HSE06 predicts that scandium at the silicon position (Sc_Si) in 4H-silicon carbide in P6₃mc (4H polytype, charge 0, spin 1/2, on the quasi-cubic site of Si, about Cs symmetry, nucleus: C with 4 Si at 1.87 to 1.90 Å, 2.82 Å from the atom with the most spin, mean of 2 alike) has a ¹³C isotropic hyperfine parameter a_iso of 11.9 MHz, a ¹³C anisotropic hyperfine parameter b (A∥ = a + 2b) of 7.76 MHz, a ∫(ρ↑ − ρ↓) dV over the atom's Voronoi cell of 0.068 electrons, a l = 0 projected spin population in the atom's PAW sphere of 0.003 electrons and a local p-channel spin population (PAW-sphere projection) of 0.042 electrons.

HSE06 gives a defect pair of a substitutional nitrogen dopant and a substitutional sulfur dopant (N_C–S_C) in cubic diamond (carbon) (charge +2, spin 1/2, about C3v symmetry, nucleus: C with 4 C at 1.52 to 1.55 Å, 4.26 Å from the atom with the most spin, mean of 3 alike) a ¹³C isotropic hyperfine parameter a_iso of 15.8 MHz, a ¹³C anisotropic hyperfine parameter b (A∥ = a + 2b) of 2.20 MHz, a ∫(ρ↑ − ρ↓) dV over the atom's Voronoi cell of 0.019 electrons, a l = 0 projected spin population in the atom's PAW sphere of 0.002 electrons and a local p-channel spin population (PAW-sphere projection) of 0.009 electrons.